Simulation summary

Calculations on tetragonal RbIr2P2 (space group I4/mmm) with DFT-r2SCAN yield a net spin moment of 0.00 μ_B/atom.
Calculations on tetragonal Bi2OS2 (space group P4/nmm) with optB86b-vdW yield an energy cost of exfoliation per unit area (ΔE_exf) of 39.7 meV Å⁻².
With Boltzmann equation in r2SCAN, we obtain for tetragonal BaMg2Ga2N4 (space group P4/m) (temperature: 300) a Tr(κ_L)/3 at 300 K from DFT (r2SCAN) and the Boltzmann transport equation of 7.63 W/m-K, a minimum over directions of the r2SCAN lattice thermal conductivity (LTC) at 300 K of 5.29 W/m-K, a r2SCAN anisotropy ratio (max/min) of the lattice thermal conductivity κ_L at 300 K of 2.3, a mean phonon Γ/ω (r2SCAN, 300 K) of 1.4 % and a wave-like tunneling fraction of the lattice thermal conductivity at 300 K from the Boltzmann transport equation with r2SCAN of 4 %.
Calculations on Cs2TeS2 (space group Cmc21) (start: r²SCAN) with G0W0 from r2SCAN yield a lowest direct r2SCAN+G0W0 bandgap of 2.76 eV and a ΔE_g (direct minus fundamental, G0W0 from r²SCAN) of 0.00 eV.